Compound	Space group	System	Theory	Remark	Result
Nb2WReSe8	Pmm2	neutral Se vacancy (site 3 of 4), 24-atom cell	r²SCAN+rVV10	doubtful	near-Fermi-level density of states (DOS, window half-width ≈ 0.4 eV) 0.353 states/eV per atom; spin polarisation near the Fermi level -27.31 %; total spin magnetic moment of the cell 3.547 Bohr magnetons
Ag$_{3}$AsO$_{4}$ (silver arsenate)	R3c, no. 161	phosphorus-on-oxygen substitution (1-fold site), 1 of 16 replaced	MACE-MPA-0 (machine-learned potential)	-	ΔE$_{sub}$ 1.53 eV
CsPo(11$\bar{2}$0) surface	P6$_{3}$/mmc, no. 194	9.3 Å thin film	TASK	doubtful	work function Φ 2.92 eV
Ca$_{3}$Mg$_{2}$Ag	C2/m, no. 12	neutral silver antisite on the magnesium site (next to 4 Ag, 8 Ca and 2 Mg), 36-atom supercell, referenced to the pure elements	PBEsol	-	formation energy E$_{f}$ -0.46 eV
BiCrS$_{3}$	P$\bar{1}$, no. 2	lead-on-bismuth substitution, 1 of 6 replaced	r²SCAN+rVV10	-	lattice parameter a 3.675 angstrom; lattice parameter b 6.648 angstrom; c-axis lattice parameter 8.887 angstrom; average nearest-neighbor distance at the 3-coordinate dopant site 2.675 angstrom; change in cell volume per atom -0.881 %
Rh$_{8}$Pt$_{3}$	C2/m, no. 12	neutral rhodium monovacancy (site 2 of 4), 33-site supercell	r2SCAN	-	near-Fermi-level density of states (DOS, window half-width ≈ 0.4 eV) 1.410 states/eV per atom
stannite Cu$_{2}$ZnGeTe$_{4}$	-	magnesium-on-zinc substitution, 1 of 4 replaced	vdW-DF2	doubtful: it includes the strain energy of another functional's geometry	ΔE$_{sub}$ -0.97 eV
KICl$_{2}$ (potassium dichloroiodate)	P6$_{3}$/mmc, no. 194	barium-on-potassium substitution, 1 of 8 replaced	HSE06	doubtful: it includes the strain energy of another functional's geometry	ΔE$_{sub}$ -0.95 eV
InAl$_{2}$NAs$_{2}$	Cm, no. 8	-	HSE06	-	calculated bandgap energy 0.00 eV
YCoSi(100) surface	P4/nmm, no. 129	9.8 Å thin film	HSE06	-	work function Φ 3.27 eV
SnPt$_{2}$O$_{6}$	C2/m, no. 12	two-dimensional (2D) nanosheet, 2 layers thick	r²SCAN+D3(BJ)-ATM	-	harmonic mean of the directional hole effective masses 2.091 m_0
La3W2N6	I4/mmm	-	r2SCAN	-	lattice parameter a 3.998 angstrom; c-axis lattice parameter 20.06 angstrom; D$_{calc}$ 8.997 g/cc; mean distance to the closest neighbouring atom 2.128 angstrom; smallest interatomic separation 1.948 angstrom
tetragonal ZnV$_{2}$O$_{4}$	-	copper-on-zinc substitution, 1 of 4 replaced	PBEsol+DMFT	not the ground state	largest long-lived d-shell local moment in the paramagnetic state 1.797 Bohr magnetons; instantaneous d-shell moment (maximum over sites) 2.078 Bohr magnetons
Si2CN4	Aea2	Ir substituting for Si, 25% Ir	PBEsol	-	total spin magnetic moment of the cell 0.967 Bohr magnetons; largest single-site spin moment (m$_{max}$) 0.351 Bohr magnetons
KTcO$_{3}$	P2$_{1}$/m, no. 11	-	BEEF-vdW	doubtful	harmonic mean of the directional hole effective masses 5.691 m_0
BaCaBiBr	R-3m	(10-11) surface, 13.5 Å film	r2SCAN	-	calculated bandgap energy 2.00 eV